TiS [P-6m2], N(S), 1 in 18; r2SCAN+rVV10; density of states within about 0.4 eV of the Fermi level 0.355 states/eV per atom